- GaInO3 (R-3c): DFT-r2SCAN enthalpy of formation -1.85 eV/atom
- B2O7SrTi2 (R32): DFT-PBEsol enthalpy of formation -2.69 eV/atom
- InO6Pb2V (Amm2): LAK (remark: doubtful: it includes the strain energy of another functional's geometry) enthalpy of formation -2.02 eV/atom
- ordered ZnS0.5Se0.5 (P3m1): DFT-PBE enthalpy of formation -0.75 eV/atom
- spinel cobalt orthotitanate (Fd-3m): DFT-PBEsol enthalpy of formation -1.73 eV/atom; vs measured: formation enthalpy -1447 kJ/mol (298 K)
- CoNi2Cu (C2/m): DFT (LDA) (remark: doubtful: it includes the strain energy of another functional's geometry) enthalpy of formation 0.07 eV/atom
- CuPt-ordered Al0.5Ga0.5As: DFT-PBEsol enthalpy of formation -0.37 eV/atom
- CdCoSeTe (Cm): PET-OMat-S (machine-learned potential) enthalpy of formation -0.17 eV/atom
- Hf2N7Ta5 (C2/m): DFT-r2SCAN enthalpy of formation -1.25 eV/atom
- Ba2SnPbO6 (I4/m): SevenNet-l3i5 (machine-learned potential) enthalpy of formation -1.93 eV/atom
- ordered Mg0.5Zn0.5WO4 (P2): RPBE (remark: doubtful: it includes the strain energy of another functional's geometry) enthalpy of formation -2.04 eV/atom
- B2 W0.5Mo0.5 (Pm-3m): PET-OMat-S (machine-learned potential) enthalpy of formation -0.01 eV/atom
- Na3ScF2Cl4 (I4/mmm): PET-MAD-S 1.6 (machine-learned potential) enthalpy of formation -2.54 eV/atom
- C2F3Li4N3 (P-62m): PBE+D3(BJ) enthalpy of formation -0.44 eV/atom
- Pb4MgSnTe6 (P-3m1): DFT-PBEsol (remark: doubtful: it includes the strain energy of another functional's geometry) enthalpy of formation -0.41 eV/atom
- ordered W0.5Mo0.5Te2 (Pmma): DFT-r2SCAN (remark: doubtful: it includes the strain energy of another functional's geometry) enthalpy of formation -0.18 eV/atom
- Hf5N8Si (R-3m): DFT-PBE (remark: doubtful: it includes the strain energy of another functional's geometry) enthalpy of formation -1.50 eV/atom
- Sn2Pt2SSe7 (P3m1): rev-vdW-DF2 enthalpy of formation -0.36 eV/atom
- Pb2TiSnO6 (P4/mmm): DFT-PBEsol enthalpy of formation -1.89 eV/atom
- HfPtSe4 (P-3m1): PBE+D3(BJ) enthalpy of formation -0.85 eV/atom
- BiSSeTl (P4/mmm): SevenNet-l3i5 (machine-learned potential) enthalpy of formation -0.24 eV/atom
- CuLi2NiO4 (I-4m2): DFT-PBEsol enthalpy of formation -1.27 eV/atom
- GeNiPtSi (Pm): DFT-PBEsol enthalpy of formation -0.55 eV/atom
- ordered Ba0.5Ca0.5VO3 (P-6m2): DFT-r2SCAN (remark: doubtful: it includes the strain energy of another functional's geometry) enthalpy of formation -2.80 eV/atom
- ordered Sn0.25Ge0.25Si0.5O2 (Pm): DFT-PBE enthalpy of formation -1.98 eV/atom
- HfN3RuTi (Imm2): DFT-PBEsol enthalpy of formation -1.17 eV/atom
- Al7N4P3 (R3m): DFT-PBE (remark: doubtful: it includes the strain energy of another functional's geometry) enthalpy of formation -0.80 eV/atom
- InVAs2Cl2 (Amm2): PBE+D3(BJ) enthalpy of formation -0.42 eV/atom
- Cr2F5O15V8 (Amm2): PBE+U enthalpy of formation -2.63 eV/atom
- Co3TaTi2 (Cm): WC (remark: doubtful: it includes the strain energy of another functional's geometry) enthalpy of formation -0.19 eV/atom
- LiNi (Pm-3m): WC (remark: doubtful: it includes the strain energy of another functional's geometry) enthalpy of formation 0.23 eV/atom
- GeIn2Sb2Te7 (P3m1): rVV10 enthalpy of formation -0.16 eV/atom